Calculated properties

| Crystal | Symmetry | Functional | Result | measured |
|---|---|---|---|---|
| CsNaSiO<sub>3</sub> | C2/m | r²SCAN | volume 18.0 Å³ per atom | - |
| BaCoS<sub>2</sub> | Pmmn | r2SCAN linear response | magnon bandwidth by linear response 105 meV | - |
| BeTi<sub>2</sub>O<sub>3</sub> | P-62m | r2SCAN+U | bulk modulus 164 GPa | - |
| LiRhH3 | P63/mmc | r²SCAN | Bader charge of H -0.29 e | - |
| K<sub>2</sub>CrSe<sub>2</sub> | Cmcm | GGA-PBE | density 3.14 g/cm³; energy above competing phases 102 meV/atom; cohesive energy 3.02 eV/atom | - |
| Cs<sub>2</sub>AgI<sub>3</sub> | Pnma | HSEsol | formation energy -1.27 eV per atom | - |
| LiYTi2O6 | R3 | HSE06 | computed least direct gap 5.46 eV | - |
| monoclinic potassium chlorate(V) | P2<sub>1</sub>/m | r²SCAN | electronic permittivity by r2SCAN 2.14 | - |
| MnAgF4 | No. 109 | GGA-PBE | formation energy -1.95 eV per atom | - |
| MgFeCo | Imma | GGA-PBE | largest atomic moment 2.27 μB; magnetisation 0.99 T; size of the spin polarisation at Fermi level 36 %; lead of parallel spins over the best other order 85 meV per magnetic atom | - |
| NaLiCuSb | F-43m | r²SCAN | density 5.06 g/cm³; energy above competing phases 104 meV/atom; cohesive energy 2.63 eV/atom | - |
| SrIrF7 | C2/m | GGA-PBE | volume 15.7 Å³ per atom | - |
| Cu<sub>2</sub>HgPdO<sub>4</sub> | C2 | r²SCAN | volume 12.6 Å³ per atom | - |
| MnTcBr<sub>6</sub> | P312 | r2SCAN+U | volume 30.9 Å³ per atom | - |
| LiCuSc<sub>2</sub>S<sub>4</sub> | P2/m | r²SCAN | density 3.47 g/cm³; energy above competing phases 69 meV/atom; cohesive energy 4.86 eV/atom | - |
| ZnWTeO<sub>6</sub> | I222 | r²SCAN | bulk modulus 36 GPa | - |
| IrBS3 | No. 162 | r²SCAN | volume 16.6 Å³ per atom | - |
| CoVO<sub>4</sub> | Pnc2 | r²SCAN | net magnetic moment 0.00 μB per atom | - |
| NiAs-type titanium monoantimonide | - | GGA-PBE | net magnetic moment 0.00 μB per atom | - |
| K<sub>2</sub>NiCl<sub>2</sub>F<sub>2</sub> | I4/mmm | r²SCAN | volume 19.1 Å³ per atom | - |
| Cu<sub>2</sub>FeO<sub>4</sub> | I4<sub>1</sub>/amd | r²SCAN | largest atomic moment 3.43 μB; magnetisation 0.33 T; size of the spin polarisation at Fermi level 100 %; lead of parallel spins over the best other order 124 meV per magnetic atom | - |
| KGa(CO<sub>3</sub>)<sub>2</sub> | R-3 | r²SCAN | formation energy -1.77 eV per atom | - |
| α-beryllium diiodide | - | diffusion Monte Carlo on cohesion (with LDA's fixed nodes) | cohesive energy by diffusion Monte Carlo 2.74 eV per atom | BeI2 (phase not stated): cohesive energy 179.9 kcal/mol |
| CsCuCd<sub>2</sub>Te<sub>3</sub> | P222<sub>1</sub> | r2SCAN+rVV10 | computed band gap 1.88 eV | - |
| CaNb2B6 | P6/mmm | GGA-PBE | density 5.45 g/cm³; cohesive energy 6.51 eV/atom; states at Fermi level 0.15 per eV per atom | - |
| trilayer nickelate La-438 | - | r2SCAN+rVV10 | formation energy -2.76 eV per atom | - |
| Tl<sub>3</sub>NbSe<sub>4</sub> | I-43m | HSE06 | computed band gap 2.76 eV | - |
| Rb<sub>2</sub>InGaH<sub>4</sub> | Amm2 | r²SCAN | formation energy -0.27 eV per atom | - |
| TaNbO<sub>4</sub>I<sub>2</sub> | P2<sub>1</sub>/m | r²SCAN | volume 19.8 Å³ per atom | - |
| α-SnO | P4/nmm | optB86b-vdW | net magnetic moment 0.00 μB per atom | - |
| FeNiB<sub>2</sub> | Pmn2<sub>1</sub> | r²SCAN | net magnetic moment 0.44 μB per atom | - |
| TaFeB<sub>4</sub> | Cmmm | r²SCAN | formation energy -0.34 eV per atom | - |